Calculated properties

1. bare TiN(111), ending in Ti, surface Ti atom (bonded to 3 N, and to 3 O of the adsorbate; 0.1 Å above the adsorbate-free surface's top heavy atom) beside reacted RuO4 (split into Ru (on Ti) and 4 × O (on Ti)), areal coverage of 1.08 per square nanometer: r2SCAN ΔSCF on r2SCAN+rVV10 geometries (remark: its lab check passed, but had no case like this; its calibration, in a metal, may not carry over; other products may be lower) E_B(Ti 2p3/2) (E_F = 0, calibrated to one experimental line) 455.35 eV